Compound, System, Functional, Remark, Elastic constant C11 [GPa], Elastic constant C22 [GPa], Elastic constant C33 [GPa], Elastic constant C23 [GPa], Elastic constant C13 [GPa], Elastic constant C12 [GPa]
Pca2₁ HfO₂ with 3.12% Ta on cation sites and 1.56% N on anion sites, "no applied stress, random alloy modelled by one Hf₃₁TaO₆₃N SQS, single-domain, axis convention: 1 the longest axis, 3 parallel to P on the fluorite-referenced branch", DFT-LDA, not checked against measurements, 433, 421, 409, 142, 136, 172